Simulation summary

| compound | symmetry | system | theory | remark | result |
|---|---|---|---|---|---|
| InAl3Sb3As | P3m1 | - | MACE-MPA-0 (machine-learned potential) | - | compression modulus 49 GPa |
| C7H7N5O2S | P-1 | at 6 GPa | HSE06+D3(BJ) | - | computed E_g^dir 4.420 eV |
| Ru4CoAl5 | P4/mmm | - | rMS-RPBEl | doubtful: it includes the strain energy of another functional's geometry | ΔH_f -0.68 eV/atom |
| TiTa4Co5 | P4/mmm | - | GGA-PBEsol | - | ΔH_f -0.20 eV/atom |
| LaLuO3 | P3m1 | -1.6% biaxial strain in the (11-20) plane | mBJ | doubtful | electron band mass 7.16 m_e |
| Ag2Zn2AlGaSe6 | P1 | -3% strain applied along the [010] axis | GGA-PBEsol | doubtful: the gap is so narrow that the bands may be inverted | electron band mass 0.07 m_e |
| HfZrSi2O8 | P-42m | - | HSE | - | ρ 6.187 g/cm3; average distance from each atom to its closest neighbor 1.855 angstrom; lattice constant a 4.656 angstrom; c-axis lattice parameter 5.620 angstrom; avg. NN distance at the Si site (4 neighbors) 1.789 angstrom |
| Al5GaP5As | Pmm2 | applied [001]–[010] shear of +4.5% | HSE | - | electron band mass 0.32 m_e |